Computed values

Cd₂SeTe (I-42d), (110) face, 4.4 Å thick; hybrid DFT (HSE06); calculated smallest direct gap: 2.750 eV
RbKZn₂P₂ (P-3m1), (11-20) face, 10.1 Å thick; HSE12; calculated smallest direct gap: 2.188 eV
MgNiO₃ (R-3), (0001) face, 4.5 Å thick; GW (G0W0 from r2SCAN); calculated smallest direct gap: 3.784 eV
Al2BPAs2 (P3m1), (11-20) surface, 5.6 Å film; HISS+SOC; calculated smallest direct gap: 1.008 eV
In₂AlAs₂Sb (Cm); HSE12; calculated smallest direct gap: 1.048 eV
GaSF (Pnnm), two-dimensional structure, 1 ML; HSE06+D3; calculated smallest direct gap: 5.102 eV
Ga₂Al₃P₅ (R3m), (11-20) face, 7.7 Å thick; HSEsol; calculated smallest direct gap: 2.237 eV
AgZn2BO4 (I-42m), (100) surface, 7.1 Å film; DFT (r2SCAN); calculated smallest direct gap: 1.124 eV
Al₃P₂Sb (Imm2), (010) face, 12.1 Å thick; hybrid DFT (HSE06); calculated smallest direct gap: 1.471 eV
In₂Ga₃AsSb₄ (R3m), (11-20) face, 6.6 Å thick; hybrid DFT (HSE06); calculated smallest direct gap: 0.973 eV
CaAl2Si2-type BaMg2As2 (P-3m1), (11-20) surface, 6.7 Å film; HSE12s+SOC; calculated smallest direct gap: 1.500 eV
Ga4Se3S (Cm), sheet, 2 layers; r2SCAN+D4; calculated smallest direct gap: 2.133 eV
SrSbS2I (P21/m), (010) surface, 13.1 Å film; HISS; calculated smallest direct gap: 3.028 eV
SbTeBr (P3m1); HSE12; calculated smallest direct gap: 1.438 eV; hole mass (harmonic mean over directions): 0.673 m_e
YSc4N5 (I4/m), (100) surface, 7.2 Å film; hybrid DFT (HSE06); calculated smallest direct gap: 2.115 eV
KLiCu2Cl4 (I222), (100) surface, 12.7 Å film; HISS; calculated smallest direct gap: 4.745 eV
RbICl (P-1), (100) face, 18.3 Å thick; rMGGAC; calculated smallest direct gap: 2.668 eV
Cu2SnS2Se (Cmc21); HLE17; calculated smallest direct gap: 0.153 eV
MgPbSSe (P-6m2), (11-20) face, 10.0 Å thick; DFT (r2SCAN); calculated smallest direct gap: 1.407 eV
CuBSSe (Cc), (010) face, 3.6 Å thick; HISS; calculated smallest direct gap: 3.290 eV
CsRbZn₂P₂ (P-3m1), (11-20) face, 4.1 Å thick; HISS; calculated smallest direct gap: 1.992 eV
KO₃Br (R3m); MS2; calculated smallest direct gap: 4.035 eV
Rb₂PdN₂O₄Cl₂ (Cmce), (001) face, 11.6 Å thick; hybrid DFT (HSE06); calculated smallest direct gap: 3.792 eV
Sr₂AsI (R-3m); EV93; calculated smallest direct gap: 2.005 eV
HgGa₂Se₂ (C2/m), (010) face, 3.7 Å thick; hybrid DFT (HSE06); calculated smallest direct gap: 1.845 eV
Ca₄ZnO₅ (I4); hybrid DFT (HSE06); calculated smallest direct gap: 4.908 eV
Hf₃TiSe₈ (P2/m), two-dimensional structure, 1 ML; HSEsol; calculated smallest direct gap: 0.789 eV
KAuCl₄ (potassium tetrachloroaurate(III)) (P2₁/c), (001) face, 6.0 Å thick; hybrid DFT (HSE06); calculated smallest direct gap: 3.145 eV
AuO (I4₁/a), (110) face, 9.6 Å thick; WC (remark: doubtful: the gap is so narrow that the bands may be crossed or inverted); calculated smallest direct gap: 0.120 eV
Mo₂S₃Te (P2/m), two-dimensional structure, thickness of 3 layers; HSE06+D3; calculated smallest direct gap: 1.808 eV
TlZnCl3 (C2/m), (001) surface, 14.6 Å film; DFT-PBEsol; calculated smallest direct gap: 3.990 eV
CdIn4P4Se (R3m), (11-20) surface, 6.3 Å film; hybrid DFT (HSE06); calculated smallest direct gap: 1.498 eV